DFT results

PET-OMat-S (machine-learned potential) run on IrRh2Co3 (Cm) finished: lowest q = 0 optical phonon frequency ν_opt (minus sign if imaginary) = 99.12 cm^-1
Stillinger-Weber (force field) run on Zn4Te3Se (P-43m) finished: lowest q = 0 optical phonon frequency ν_opt (minus sign if imaginary) = 89.06 cm^-1
SevenNet-l3i5+D3(BJ) (machine-learned potential) run on NaLi7O4 (#8) finished: lowest q = 0 optical phonon frequency ν_opt (minus sign if imaginary) = 182.6 cm^-1
PET-OMAD-S (machine-learned potential) run on WNb3 (Pmma) finished: lowest q = 0 optical phonon frequency ν_opt (minus sign if imaginary) = 78.84 cm^-1